[r2SCAN meta-GGA] tetragonal La4PS3 (I4/mmm, #139): density = 5.43 g/cm³, energy above competing phases = 1 meV/atom, cohesive energy = 5.81 eV/atom, states at Fermi level = 0.47 per eV per atom
[r2SCAN meta-GGA] Rh2Si/GaAs (100) Schottky junction: interface energy = 1.17 J/m²
[HSE06 with spin–orbit coupling] GaAs0.75Sb0.25/In0.5Ga0.5P0.8125Sb0.1875 heterojunction on a (001) GaAs substrate: electron barrier from the first layer into the second = 0.0418 eV, hole barrier from the first layer into the second = 0.342 eV, theoretical first layer's gap = 0.941 eV, theoretical second layer's gap = 1.33 eV
[r²SCAN+rVV10 with HSE06 band edges] Pb(001) on CaWO4(001) (scheelite structure): electron barrier = 0.957 eV
[r2SCAN meta-GGA] tetragonal In3CuSb2Te2 (P-4m2, #115): strain at the best match to InP(001) that keeps its symmetry = 8.0 %, strain at the best simple match to InP(001) that keeps its symmetry = 8.0 %, strain at the best simple match to InP(001) = 8.0 %
[r²SCAN+rVV10 with HSE06 band edges] R-3c CaCO3(10-14) on Pnma SrCO3(100): valence offset (film less substrate) = 0.155 eV, conduction offset (film less substrate) = 0.885 eV
[r²SCAN with HSE06 band edges] TiSi/Si (100) Schottky junction, with Ge segregation (remark: this method failed a lab check: a barrier's change on adding atoms): electron barrier = 0.473 eV, hole barrier = 0.646 eV
[HSE06 with spin–orbit coupling] InAs0.75Sb0.25/GaSb heterojunction on a (001) InAs0.75Sb0.25 substrate: electron barrier from the first layer into the second = 0.734 eV, hole barrier from the first layer into the second = -0.386 eV, theoretical first layer's gap = 0.0541 eV, theoretical second layer's gap = 0.401 eV
[r²SCAN+rVV10 with HSE06 band edges] hexagonal Zr5Al3C (0001) deposited on orthorhombic Ag2BaSnS4 (010), coincidence cell 2 (remark: this method failed a lab check: a barrier's change between two metals on one substrate): electron barrier = 0.704 eV, hole barrier = 0.617 eV
[HSE06 with spin–orbit coupling] Al0.875Ga0.125As/Ge heterojunction on a (110) Ge substrate: hole barrier from the first layer into the second = -1.17 eV, theoretical first layer's gap = 1.96 eV, theoretical second layer's gap = 0.716 eV
[r²SCAN+rVV10] tetragonal TaAs (103)/cubic BeTe (110) junction: shortest distance across = 2.25 Å, interface dipole = 0.309 eV
[r²SCAN+rVV10] hexagonal MoS2 (0001)/hexagonal MoSe2 (0001) junction, coincidence cell 2: work of separation = 0.310 J/m², shortest distance across = 3.43 Å, interface dipole = 0.104 eV
[r²SCAN+rVV10 with HSE06 band edges] hexagonal K3P (10-10)/rhombohedral BaTiO3 (11-20) stack: valence offset (film less substrate) = 3.08 eV, conduction offset (film less substrate) = 0.289 eV
[r²SCAN+rVV10 with HSE06 band edges] hexagonal Re (0001) deposited on rhombohedral CaMgC2O6 (10-11) (remark: this method failed a lab check: a barrier's change between two metals on one substrate): electron barrier = 2.83 eV, hole barrier = 4.37 eV
[r²SCAN+rVV10] hexagonal ZrNi3 (10-10)/rhombohedral Bi2Se3 (0001) junction (remark: this method failed a lab check: work of separation): work of separation = 1.82 J/m²
[r²SCAN+rVV10] cubic NdHg (111)/monoclinic ZnV2O6 (10-1) junction: shortest distance across = 2.15 Å
[r²SCAN+rVV10] cubic Mo3Al2C (100)/hexagonal Ru (0001) junction: work of separation = 4.59 J/m², shortest distance across = 2.06 Å, contact potential = -0.815 eV
[r²SCAN+rVV10] tetragonal TiAl3 (001)/cubic Ir (100) junction: work of separation = 6.96 J/m², shortest distance across = 2.62 Å, contact potential = -1.37 eV
[r²SCAN+rVV10 with HSE06 band edges] cubic TiN (100) deposited on tetragonal AgGaTe2 (110) (remark: this method failed a lab check: a barrier's change between two metals on one substrate): electron barrier = 0.915 eV, hole barrier = 0.143 eV
[r²SCAN+rVV10] cubic BaSe (100)/cubic BaS (100) junction: work of separation = 0.887 J/m², shortest distance across = 3.23 Å, interface dipole = 0.408 eV
[r²SCAN+rVV10 with HSE06 band edges] P63/mmc MoS2(0001) on P63mc ZnO(0001)A: valence offset (film less substrate) = 0.0283 eV, conduction offset (film less substrate) = -1.05 eV
[HSE06 with spin–orbit coupling] In0.3125Al0.375Ga0.3125As0.8125P0.1875/InP heterojunction on a (110) InP substrate: electron barrier from the first layer into the second = -0.0877 eV, hole barrier from the first layer into the second = 0.259 eV, theoretical first layer's gap = 1.21 eV, theoretical second layer's gap = 1.38 eV
[r²SCAN+rVV10] cubic YPt2 (110)/trigonal Mg3Nb6O11 (11-20) junction: shortest distance across = 2.10 Å, interface dipole = 0.405 eV
[r²SCAN+rVV10 with HSE06 band edges] 2D heterostructure WSeTe/BiI3 (remark: unreliable, as it has next to no gap): electron barrier from the lower sheet into the upper = 1.46 eV